{"formula": "the reaction RuO3(OH)* → RuO4* + H* on Ru(10-11)", "xc": "harmonic transition-state theory on r2SCAN+rVV10//rev-vdW-DF2", "remark": "the same calculation in rev-vdW-DF2 missed its lab check on barriers; a bond is so stretched that an adsorbate may be little more than its pieces; the barrier may be far too high, as the path may not begin at the reactant's lowest pose", "200 °C forward rate constant, log10(k/s⁻¹)": 1.2, "300 °C forward rate constant, log10(k/s⁻¹)": 3.3, "400 °C forward rate constant, log10(k/s⁻¹)": 4.7}
{"formula": "Ir(CH₂CHCH₂)(CO)₂* → Ir(CO)₂* + CH₂CHCH₂* on Ir(100)", "xc": "harmonic transition-state theory on RPBE//rev-vdW-DF2", "200 °C forward rate constant, log10(k/s⁻¹)": 11.1, "300 °C forward rate constant, log10(k/s⁻¹)": 11.5, "400 °C forward rate constant, log10(k/s⁻¹)": 11.7, "log10(k_rev/s⁻¹) at 300 °C, per site at unit coverages": 6.9}
{"formula": "the reaction Mo(CH2CHCH2)Cp(CO)2* → MoCp(CO)2* + CH2CHCH2* on Mo(110) precovered with 11.4 O per nm²", "case": "1.75 nm² cell", "xc": "harmonic transition-state theory on rev-vdW-DF2", "remark": "this method missed its lab check on clean surfaces' barriers; the layer rearranges into a higher form than its reference, and a lower one may exist; the layer has a lower arrangement that the search missed; may be too fast, as any rise to the separated fragments isn't counted", "200 °C forward rate constant, log10(k/s⁻¹)": 8.2, "300 °C forward rate constant, log10(k/s⁻¹)": 8.9, "400 °C forward rate constant, log10(k/s⁻¹)": 9.4}
{"formula": "surface reaction CoCl₂(ads) → CoCl(ads) + Cl(ads) on CoSi(100) (Co/Si termination, Co precoverage 20.5 nm⁻²)", "case": "1.17 nm² cell", "xc": "harmonic transition-state theory on optB88-vdW//rev-vdW-DF2", "remark": "the same calculation in rev-vdW-DF2 missed its lab check on clean surfaces' barriers; it may split as it lands", "200 °C forward rate constant, log10(k/s⁻¹)": 12.0, "300 °C forward rate constant, log10(k/s⁻¹)": 12.1, "400 °C forward rate constant, log10(k/s⁻¹)": 12.2}
{"formula": "reaction Rh(cyclo[CH2CHCHCHCHCH])(MeCp)* → Rh(MeCp)* + cyclo[CH2CHCHCHCHCH]* on Rh(111)", "xc": "harmonic transition-state theory on rev-vdW-DF2", "remark": "this method missed its lab check on barriers; an adsorbate's ring lies on the surface, and has nearly left its metal; the barrier may be too low, as DFT didn't follow the whole path; the barrier may be far too high, as the path may not begin at the reactant's lowest pose", "200 °C forward rate constant, log10(k/s⁻¹)": 6.3, "300 °C forward rate constant, log10(k/s⁻¹)": 7.5, "400 °C forward rate constant, log10(k/s⁻¹)": 8.3}
{"formula": "reaction (EtCp)* → cyclo[C(CHCH3)CHCHCHCH]* + H* on Ni/Si-terminated NiSi(010) (axes b < a < c)", "xc": "harmonic transition-state theory on RPBE//rev-vdW-DF2", "200 °C forward rate constant, log10(k/s⁻¹)": 6.6, "300 °C forward rate constant, log10(k/s⁻¹)": 7.8, "400 °C forward rate constant, log10(k/s⁻¹)": 8.7, "log10(k_rev/s⁻¹) at 300 °C, per site at unit coverages": 4.5}
{"formula": "reaction AlH(CH3)2* → Al(CH3)2* + H* on Al-terminated θ-CuAl2(001) precovered with 2.2 Me-amd per nm²", "case": "1.83 nm² cell, Me-amd: N,N'-dimethylacetamidinate", "xc": "harmonic transition-state theory on rev-vdW-DF2", "remark": "this method missed its lab check on clean surfaces' barriers; the layer has a lower arrangement that the search missed", "200 °C forward rate constant, log10(k/s⁻¹)": 7.1, "300 °C forward rate constant, log10(k/s⁻¹)": 8.1, "400 °C forward rate constant, log10(k/s⁻¹)": 8.8, "log10(k_rev/s⁻¹) at 300 °C, per site at unit coverages": 11.3, "common logarithm of the reaction probability per surface collision from the gas phase at 300 °C, layer blocking not included": 0.0}